Calculated properties

VO2 (Pca21), u: 7.5, double counting: following, kelvin: 600 by PBEsol+DMFT at 600 K with U = 7.5 eV, paramagnetic -> E_g (DMFT, paramagnetic) 0.0 eV, maximum single-axis long-lived local moment of the paramagnetic phase from DMFT 0.9 μ_B, largest DMFT instantaneous local moment m_inst along the spin quantisation axis 1.56 μ_B; vs observed: VO2 (phase not stated): band gap 0.67 eV (semiconducting state, below transition)